We ran ωB97M-V//ωB97X-D3(BJ) on the gas-phase dissociative ionization e⁻ + Ge(OH)(OtBu) → Ge(OH)⁺ + OtBu + 2 e⁻ (remark: not checked against measurements) and found that its thermodynamic threshold (T = 0 K) is 10.78 eV.